Calculated properties

[GGA-PBE] monoclinic ordered Hf0.5Ti0.5O2 [P2/c, #13], biaxially strained by +1.6% in the (001) plane: lattice parameter a = 4.862 Å, b = 5.711 Å, c-axis length = 5.017 Å, crystal density = 6.926 g cm⁻³, avg. NN distance rNN = 1.946 Å, shortest Hf–X distance (X in the first shell) = 2.042 Å; vs measured: unstrained Hf0.5Ti0.5O2 (Pbcn): density 7.21 g/cm³
[GGA-PBE] tetragonal SnGe2Te3 [I4/mmm, #139]: lattice parameter a = 4.357 Å, c-axis length = 18.43 Å, crystal density = 6.139 g cm⁻³, avg. NN distance rNN = 2.992 Å
[PBE+D3(BJ)] WVSe4 [P-6m2], -1.5% uniaxial strain along [1-100]: lattice parameter a = 3.251 Å, c-axis length = 12.58 Å, crystal density = 7.868 g cm⁻³, avg. NN distance rNN = 2.496 Å, shortest Se–X distance (X in the first shell) = 2.467 Å, longest Se–neighbour distance in the first coordination sphere = 2.537 Å
[GGA-PBEsol] cubic HgZn2Pb [F-43m, #216]: lattice parameter a = 6.987 Å, crystal density = 10.49 g cm⁻³, avg. NN distance rNN = 3.025 Å